DFT results

C interstitial near the SiO₂/4H-SiC(1-100) interface, in a-SiO₂, 1.0 Å from interface 1, nearest neighbours 1 C + 1 O (q = +2) and 1 O (q = -2) by HSE06 hybrid DFT (remark: one site in one model; includes a wider rearrangement of the stack; its rebonding leaves an atom further out short of a bond; this method missed its lab check) -> U_eff = E(q+1) + E(q−1) − 2E(q) at q = +1 1.69 eV, U_eff = E(q+1) + E(q−1) − 2E(q) at q = 0 1.27 eV, U_eff = E(q+1) + E(q−1) − 2E(q) at q = -1 0.69 eV
H atom in an interstitial position near the boundary between orthorhombic HfO₂(100) and amorphous SiO₂, site in a-SiO₂ at 2.8 Å from interface no. 2, bound to 1 O in the +1 state and to 1 Hf plus 1 Si in the -1 state by HISS (remark: one site in one model; its depth differs with its charge; the same calculation in HSE06 missed its lab check) -> U_eff = E(q+1) + E(q−1) − 2E(q) at q = 0 -3.92 eV
interstitial O defect in the near-interface region of an amorphous HfO₂/monolayer MoS₂ stack, 0.1 Å into the monolayer MoS2 from interface 2, bonded to 3 Hf at charge +2, bonded to 3 Hf at charge -2 by TASK (remark: one site in one model; includes a wider rearrangement of the stack; the defect moves or rebonds away from this site; its depth differs with its charge; the same calculation in HSE06 missed its lab check) -> U_eff = E(q+1) + E(q−1) − 2E(q) at q = 0 2.89 eV, U_eff = E(q+1) + E(q−1) − 2E(q) at q = -1 -1.66 eV
Ga on Si's site near the interface of Si3N4 on the polar faces of Al0.25Ga0.75N, 1.9 Å into the amorphous Si3N4 from interface 1, the metal face, (0001), of Al0.25Ga0.75N against Si3N4, at a site bonded to 4 N by TASK (remark: one site in one model; includes a wider rearrangement of the stack; involves a charge at which the stack's own anions bond to each other; the defect moves or rebonds away from this site; the same calculation in HSE06 missed its lab check) -> U_eff = E(q+1) + E(q−1) − 2E(q) at q = 0 -0.45 eV